First-principles data

Crystal & Case & Functional & Remark & Energy measured from the AbbA BcA stacking sequence [meV per unit cell] & Interlayer gap Δz between the interfacial atomic planes [Å] & Electrostatic potential of the top vacuum region relative to the bottom one [mV] \\
\hline
parallel bilayer of CdI2-type ZnCl2 on GaS with its upper layer shifted 5/12 of the cell's long diagonal from AbbA AbC stacking & stacking letters from the bottom up, uppercase anions and lowercase cations, common strained lattice, AbbA BcA at a shift of 1/3 & r2SCAN+rVV10 & not checked against measurements & 6.23 & 3.219 & 70.1 \\
a bilayer of PtSSe (S-Pt-Se from the bottom) on GaS midway between AbbA BcA and AbbA CaB stacking & sites lettered from the bottom, anions in capitals, strained to a common lattice & r2SCAN+rVV10 & not checked against measurements & 19.18 & 3.168 & 586.4 \\